Computed values

crystal & symmetry & case & method & remark & result \\
\hline
oxidation of the Si-Si bond in the silicon cluster model Si(OH)3-SiH3 by H2O2 in aqueous solution & - & 1 further explicit water, etchant at 1 mol/L, an alternative to the lowest path found, one-step oxidation & DLPNO-CCSD(T)/CBS//B3LYP-D4 plus ωB97M-V/SMD solvation & this method missed its lab check & Gibbs energy barrier at 25 °C (largest rise from the reactants or any minimum reached first) 117.9 kJ/mol \\
hexagonal tantalum nitride & P-62m & r2SCAN structure & LAK + Boltzmann transport with a constant mean free path & the same calculation in r2SCAN missed its lab check; the mean Hall coefficient's sign depends on the scattering that is assumed & ordinary weak-field Hall coefficient at 295 K (negative if electron-like) (field along a) -0.122 ×10⁻¹⁰ m³/C; ordinary weak-field Hall coefficient at 295 K (negative if electron-like) (field along c) -3.89 ×10⁻¹⁰ m³/C; ordinary weak-field Hall coefficient at 295 K (negative if electron-like) (averaged over directions) -1.38 ×10⁻¹⁰ m³/C \\
RP-phase Sr5Ti4O13 & - & (001) film clamped to the lattice of SrRuO3, space group C2/c, the ideal Ruddlesden-Popper cell's axes a ≤ b & LDA & not checked against measurements; functionals disagree on whether it's polar & ionic polarization from formal charges 0.0 μC/cm² \\
lone nickel atom on a free-standing one-layer 1H-WS2 membrane with a small pore of two neighbouring missing S columns & - & - & r2SCAN+rVV10 & this method missed its lab check & binding energy (at its deepest site, against the free atom, positive if bound) 4.17 eV; energy relative to the free atom (at the transition state for passing through) -2.30 eV; energy relative to bulk Ni (at its deepest site) 0.67 eV; energy relative to bulk Ni (at the transition state for passing through) 2.55 eV; energy relative to an adatom on the pristine sheet (at its deepest site) -1.18 eV; energy relative to an adatom on the pristine sheet (at the transition state for passing through) 0.69 eV \\